Computed values

compound  symmetry  case  theory  formation energy [eV]
LiSrCuF6 (lithium strontium copper fluoride)  P312, No. 149  neutral He in an interstitial position (He(i)), 27-atom cell, μi = μi(pure element)  HSE  0.37